Computed values

Task: estimate the HSE03 result for the (100) surface plane of PtV3N in C2/m, no. 12 (film thickness 8.8 Å).
Answer: work function 4.82 eV

Q: What does HSE06 hybrid DFT give for Al substituting for B in YbBO3 in R-3c (1 in 8) (remark: doubtful: it includes the strain energy of another functional's geometry)?
A: The substitution energy is 0.33 eV.

Q: What does r2SCAN meta-GGA give for a neutral calcium-on-platinum antisite in PtRuCaSi2 in I-4m2, no. 119 (simulation box of 25 atoms)?
A: The density of states within about 0.4 eV of the Fermi level is 0.432 states/eV per atom.

Q: What does r2SCAN+rVV10 give for a platinum-on-zinc substitution in ZnBa2O3 in C2/c, no. 15 (site fraction 1/4)?
A: The substitution energy is 3.47 eV.

Q: What does r2SCAN+rVV10 give for a tantalum-on-zinc substitution in ilmenite-type SnZnO3 (site fraction 1/8)?
A: The substitution energy is -0.56 eV.

Q: What does DFT (PBEsol) give for the (010) surface plane of Ti3Zr2Ge4 in P2_1/c, no. 14 (film thickness 10.3 Å)?
A: The surface energy is 2.31 J/m2.

Q: What does r2SCAN meta-GGA give for YLuInSc3Pd6 in Imm2?
A: The density of states within about 0.4 eV of the Fermi level is 0.550 states/eV per atom, the shear modulus (Hill average) is 35.57 GPa, the Young's modulus (Hill average) is 96.67 GPa, the energy of mixing from YLu2Sc3Pd6 and YIn2Sc3Pd6 in the Immm structure is 9.191 meV/atom, the Poisson's ratio (Hill average) is 0.359 and the longitudinal speed of sound in a polycrystal is 4.353 km/s.

Q: What does HSE06 hybrid DFT give for the (0001) surface of Ti6Sn2O in P-3m1 (4.7 Å film) (remark: doubtful)?
A: The work function is 4.64 eV.

Q: What does WC give for the (010) surface plane of Fe2Ca2Ge2N in C2/m, no. 12 (film thickness 7.9 Å)?
A: The density of states within about 0.2 eV of the Fermi level is 0.766 states/eV per atom.

Q: What does r2SCAN meta-GGA give for a neutral native barium interstitial in Ag3Ba5 in Fmmm, no. 69 (simulation box of 32 atoms)?
A: The largest shift of a host atom is 1.592 Å.

Q: What does TPSS give for a bismuth-on-tin substitution (7-fold site) in Sn7Ru3 in Im-3m, no. 229 (site fraction 1/28) (remark: doubtful: it includes the strain energy of another functional's geometry)?
A: The substitution energy is 0.35 eV.

Q: What does DFT (PBEsol) give for a neutral Ni vacancy (16-fold site) in TaNi5 in F-43m (24-atom cell)?
A: The mean outward shift of the defect site's first shell of neighbours is 0.005 Å and the largest shift of a host atom is 0.022 Å.